Simulation summary

Q: What does PBE+U give for BaSrMn3F10 (C2/m, monoclinic)?
A: The lattice constant a is 18.98 Å, the lattice constant b is 6.300 Å, the lattice constant c is 7.949 Å and the β of the conventional cell is 109.4 °.

Q: What does PBE+D3(BJ) give for AuInAsI (P3m1, trigonal)?
A: The lattice constant a is 4.246 Å, the lattice constant c is 7.502 Å, the density is 7.283 g/cm³ and the mean distance to the nearest neighbour is 2.724 Å.